First-principles data

- Mg5BaSi3 (space group Cmcm, orthorhombic), hole transport: r²SCAN + SOC (remark: The undoped crystal's own electrons and holes change the coefficient by 10 μV/K or more up to 10¹⁹ per cm³ at 300 K, up to 10²⁰ at 600 K and up to 10²⁰ at 900 K, and the second set's often at heavier doping and lower temperature too. Those values, of which some even have their sign reversed, hang on the overlap, and on giving electrons and holes the same relaxation time. r2SCAN can close a real gap. HSE06 gives these bands a gap of 0.07 eV) maximum PF/τ at 300 K 9.1 ×10¹⁰ W/(m K² s), maximum PF/τ at 600 K 24 ×10¹⁰ W/(m K² s), maximum PF/τ at 900 K 39 ×10¹⁰ W/(m K² s)